crystal & space group & system & functional & result & experiment \\
\hline
hexagonal SbSeCl & P6$_{3}$mc & - & HSE06+D3(BJ) & volume per atom 26.7 Å³/atom & - \\
monoclinic Y$_{2}$PdSn$_{3}$ & Cm & - & r2SCAN+SOC & volume per atom 24.2 Å³/atom & - \\
trigonal CMo$_{2}$ & P$\bar{3}$m1 & - & DFT-PBEsol & lowest ω$_{opt}$(Γ) (< 0 if imaginary) 198.4 cm⁻¹ & - \\
monoclinic CsRbAuSb & P2$_{1}$/m & using the CsRbAgSb cell parameters & B3LYP & computed minimum direct band gap 1.980 eV & - \\
fcc Ca & Fm-3m & +1.5% uniaxial strain along [111] & DFT (r2SCAN) & ρ(300 K) 5.9 μΩ cm & unstrained Ca (Fm-3m): resistivity = 3.6 μΩ cm (298 K, conductivity) \\
trigonal HfSn$_{2}$S$_{5}$Se & P3m1 & using the HfTi$_{2}$S$_{5}$Se cell parameters & rVV10 & lowest ω$_{opt}$(Γ) (< 0 if imaginary) 25.35 cm⁻¹ & - \\
tetragonal Ga$_{4}$CO$_{4}$ & I$\bar{4}$ & +0.5% axial strain in the [110] direction & r2SCAN+D3(BJ) & mean high-frequency relative permittivity 4.090; mean long-wavelength refractive index 2.022 & - \\
tetragonal AuCu$_{2}$VSe$_{4}$ & P$\bar{4}$2m & - & DFT (r2SCAN) & E$_{f}$ -0.48 eV atom⁻¹ & - \\